Simulation summary

[isotropic Eliashberg theory in r2SCAN] LaCuO3 (R-3c): r2SCAN superconducting transition temperature from isotropic Eliashberg theory = 0.5 K
[isotropic Eliashberg theory in r2SCAN] rhombohedral Ba₂N (R-3m, rhombohedral): r2SCAN superconducting transition temperature from isotropic Eliashberg theory = 0.2 K
[isotropic Eliashberg theory in r2SCAN] orthorhombic TmZr₂Sn (Cmcm, orthorhombic): r2SCAN superconducting transition temperature from isotropic Eliashberg theory = 0.0 K
[isotropic Eliashberg theory in r2SCAN] orthorhombic MgZnGa₂ (Pnma, orthorhombic): r2SCAN superconducting transition temperature from isotropic Eliashberg theory = 0.7 K